First-principles data

Crystal, Case, Functional, Remark, Core-level Zr 3d5/2 binding-energy shift (relative to the substrate's own line) [eV]
"bare, unpassivated (-111) surface of the monoclinic polymorph of ZrO2", "surface Zr atom (bonded to 6 O, and to F of the adsorbate; 1.1 Å below the adsorbate-free surface's top heavy atom) beside intact adsorbed CHF3, coverage 0.75 per nm²", PBEsol ΔSCF on r²SCAN+rVV10 geometries, "its lab check passed, but had no case like this; less sure for a transition metal in a compound", 0.20